DFT results

Calculations on a freestanding HfO2 membrane with (011) faces and 8 cation layers, derived from the polar oIII polymorph (Pca2_1) (polar axis c, 1×2 cell, with 3 × (OH⁻ added on the positive face and H⁺ added on the negative face) per 74 Å² cell) with r2SCAN+rVV10 (remark: not checked against measurements) yield an energy of the crystal that it was cut from relative to the bulk monoclinic (P21/c) phase of 44.8 meV per cation.
Calculations on a freestanding Hf0.5Zr0.5O2 membrane with (001) faces and 6 cation layers, derived from the polar oIII polymorph (Pca2_1) (polar axis c, Hf and Zr in alternate planes, with 4 H2O taken up on each face per 26 Å² cell, faces named by its polarization as cut) with HSE06 on r2SCAN+rVV10 geometries (remark: not checked against measurements) yield an energy of the crystal that it was cut from relative to the bulk monoclinic (P21/c) phase of 67.1 meV per cation.
Calculations on a freestanding ZrO2 membrane with (101) faces and 8 cation layers, derived from the polar oIII polymorph (Pca2_1) (polar axis c, with 3 HCl taken up on each face per 37 Å² cell) with one-shot HSE06 on r2SCAN+rVV10 orbitals and geometries (remark: not checked against measurements) yield an energy of the crystal that it was cut from relative to the bulk monoclinic (P21/c) phase of 62.4 meV per cation.